Calculated properties

[EAM (force field)] Cu₆PdPt₅ (space group P2/m): bulk modulus = 188 GPa
[rVV10] Mo₂SeTe₃ (space group P2/m): electron effective mass = 0.59 electron masses
[PBEsol] DySe₂Tl (space group R-3m): mean Fermi velocity = 0.553 10⁵ m/s, spin polarisation near the Fermi level = -95.63 %, largest spin moment on one atom = 4.772 μB
[SG4] As₂CuIn₃Se₂ (space group P-4m2), neutral antisite copper on the arsenic sublattice, supercell size: 32 atoms, reference: pure elements: formation energy = 2.45 eV